r²SCAN gives BaHfV$_2$O$_8$ [C2/m, monoclinic] a crystallographic density D$_x$ of 4.62 g cm⁻³, a formation energy ΔE$_{cp}$ relative to the most competing phases of -10 meV/atom and a cohesive energy E$_c$ of 6.47 eV per atom.